With HISS, we obtain for orthorhombic HfNbTi$_2$O$_8$ [Cmmm, orthorhombic] a DOS near E$_F$ (about ±0.4 eV) of 0.091 states/eV per atom, a spin polarisation in the vicinity of the Fermi level of 99.94 % and a largest atomic spin magnetic moment of 0.389 μ_B.
With r2SCAN, we obtain for a gold atom occupying a copper lattice site in cubic Ag$_7$Cu [Fm-3m, cubic] (substitution level 1/4) a DOS near E$_F$ (about ±0.4 eV) of 0.258 states/eV per atom.
Calculations on a neutral titanium-on-silicon antisite (site 2 of 2) in rhombohedral Ti$_2$Si$_2$MoC$_5$ [R3m, rhombohedral] (40-site supercell) with HSE12 yield a DOS near E$_F$ (about ±0.4 eV) of 0.161 states/eV per atom.
With r2SCAN+SOC, we obtain for a boron atom occupying a carbon lattice site in triclinic Zr$_4$C$_2$O [P-1, triclinic] (substitution level 1/10) a DOS near E$_F$ (about ±0.4 eV) of 0.310 states/eV per atom.
With r2SCAN+D3(BJ), we obtain for As substituting for Te (next to 1 Mo and 2 Nb) in NbMo3Se6Te2 [P1] (1 in 4) (remark: doubtful: the average over energy may be far from the value at the Fermi level itself, and can even change the other way) a DOS near E$_F$ (about ±0.4 eV) of 0.301 states/eV per atom.
With optB86b-vdW, we obtain for an indium atom occupying an antimony lattice site in cubic Yb$_4$Rh$_7$Sb$_6$ [Im-3m, cubic] (substitution level 1/24) a DOS near E$_F$ (about ±0.4 eV) of 0.403 states/eV per atom.
With rVV10, we obtain for the neutral magnesium vacancy in hexagonal Ca$_2$Mg$_6$Y [P6/mmm, hexagonal] (27-site supercell) a DOS near E$_F$ (about ±0.4 eV) of 0.873 states/eV per atom.
With PBEsol, we obtain for monoclinic Sc$_3$SiS$_2$ [C2/m, monoclinic] a DOS near E$_F$ (about ±0.4 eV) of 0.326 states/eV per atom.
Calculations on triclinic Pt$_2$GeSi$_2$ [P-1, triclinic] with r2SCAN yield a DOS near E$_F$ (about ±0.4 eV) of 0.291 states/eV per atom.
With LDA, we obtain for Ir3Rh [P63/mmc] a DOS near E$_F$ (about ±0.4 eV) of 1.179 states/eV per atom.
Calculations on trigonal TiMoSe$_3$Te [P3m1, trigonal] with LDA yield a DOS near E$_F$ (about ±0.4 eV) of 0.392 states/eV per atom.
With r2SCAN, we obtain for rhombohedral Hf$_3$ZrO [R-3m, rhombohedral] a DOS near E$_F$ (about ±0.4 eV) of 0.682 states/eV per atom.